DFT results

At the r2SCAN meta-GGA level, Ca6Au2Si9 (space group Fmm2) shows a density of 3.95 g/cm³, an energy above competing phases of 33 meV/atom, a cohesive energy of 4.21 eV/atom and a states at Fermi level of 0.25 per eV per atom.
At the r2SCAN meta-GGA level, Hf4Sn2N3 (space group R-3m) shows a density of 11.83 g/cm³, a cohesive energy of 6.42 eV/atom and a states at Fermi level of 0.359 per eV per atom.
According to r2SCAN meta-GGA, SrO3 (space group Aea2) has a density of 3.95 g/cm³, an energy above competing phases of 71 meV/atom and a cohesive energy of 4.09 eV/atom.
At the r²SCAN+rVV10 level, Au2K2Te4Ti (space group C222) shows a density of 6.13 g/cm³, an energy above competing phases of -2 meV/atom and a cohesive energy of 3.48 eV/atom.
According to r2SCAN meta-GGA, Mg3WO6 (space group Ia-3) has a density of 5.47 g/cm³, an energy above competing phases of 43 meV/atom and a cohesive energy of 5.75 eV/atom.
At the r2SCAN meta-GGA level, Al16La15O48 (space group R32) shows a density of 6.28 g/cm³, an energy above competing phases of 47 meV/atom, a cohesive energy of 6.69 eV/atom and a states at Fermi level of 0.35 per eV per atom.
At the r²SCAN+U level, MgMnTeO6 (space group P312) shows a density of 5.18 g/cm³ and an energy above competing phases of -17 meV/atom.
According to r2SCAN meta-GGA, Zr3AuGa (space group Pmn21) has a density of 8.82 g/cm³, an energy above competing phases of 44 meV/atom, a cohesive energy of 5.19 eV/atom and a states at Fermi level of 1.03 per eV per atom.
According to r2SCAN meta-GGA, BaO3Tc (space group P63/mmc) has a density of 6.80 g/cm³, an energy above competing phases of 9 meV/atom and a cohesive energy of 5.76 eV/atom.
According to r²SCAN+rVV10, NaSi (space group P42/nmc) has a density of 1.82 g/cm³ and a cohesive energy of 3.02 eV/atom.
At the r²SCAN+rVV10 level, Se2Sr3Te (space group Immm) shows a density of 4.66 g/cm³, an energy above competing phases of 22 meV/atom and a cohesive energy of 4.54 eV/atom.
At the r²SCAN+rVV10 level, C2F6S (space group P-1) shows a density of 2.41 g/cm³ and a cohesive energy of 3.79 eV/atom.
At the r2SCAN meta-GGA level, BPd3 (space group P6322) shows a density of 10.33 g/cm³, an energy above competing phases of 14 meV/atom, a cohesive energy of 4.87 eV/atom and a states at Fermi level of 0.34 per eV per atom. Measurements on BPd3 (Pnma) find a density of 10.925 g/cm³ (X-ray).
According to r2SCAN meta-GGA, Ba3Cu6In2O5Sc2 (space group Pmm2) has a density of 6.34 g/cm³, an energy above competing phases of 74 meV/atom, a cohesive energy of 4.89 eV/atom and a states at Fermi level of 0.20 per eV per atom.
At the r2SCAN meta-GGA level, CoMnSb (space group P4/nmm) shows a density of 7.79 g/cm³, a cohesive energy of 3.67 eV/atom and a states at Fermi level of 0.352 per eV per atom.
At the r²SCAN+rVV10 level, As10Cs3Ga13 (space group R-3) (no spin) shows a density of 5.38 g/cm³, a cohesive energy of 3.17 eV/atom and a states at Fermi level of 0.026 per eV per atom.
According to r2SCAN meta-GGA, NiSi2Sm (space group Cmcm) has a density of 6.59 g/cm³, an energy above competing phases of -32 meV/atom and a states at Fermi level of 0.38 per eV per atom.
According to r²SCAN+rVV10, In31MoSbSn15Te16 (space group P1) has a density of 5.52 g/cm³, an energy above competing phases of 69 meV/atom, a cohesive energy of 3.02 eV/atom and a states at Fermi level of 0.01 per eV per atom.
According to r²SCAN+rVV10, Cs2In6Sc11 (space group R-3m) has a density of 4.15 g/cm³, an energy above competing phases of 90 meV/atom, a cohesive energy of 3.71 eV/atom and a states at Fermi level of 0.90 per eV per atom.
At the r2SCAN meta-GGA level, In2N2Zr3 (space group R-3m) shows a density of 7.45 g/cm³, a cohesive energy of 5.68 eV/atom and a states at Fermi level of 0.63 per eV per atom.
At the r2SCAN meta-GGA level, As6Ca5Sn2 (space group C2/m) shows a density of 4.01 g/cm³, an energy above competing phases of 79 meV/atom and a cohesive energy of 3.58 eV/atom.
At the r²SCAN+rVV10 level, Bi25Li2Mg24Na26Rh (space group P4) shows a density of 4.96 g/cm³, an energy above competing phases of 36 meV/atom and a cohesive energy of 2.36 eV/atom.
At the r²SCAN+rVV10 level, alpha-GaGeTe shows a density of 5.40 g/cm³, an energy above competing phases of -3 meV/atom and a cohesive energy of 3.48 eV/atom. In experiments on it, the density is 5.3 g/cm³ (rhombohedral, directly measured, below X-ray density).
According to r2SCAN meta-GGA, Hf3InRe2 (space group P4/mmm) has a density of 15.00 g/cm³, an energy above competing phases of -25 meV/atom, a cohesive energy of 6.50 eV/atom and a states at Fermi level of 0.43 per eV per atom.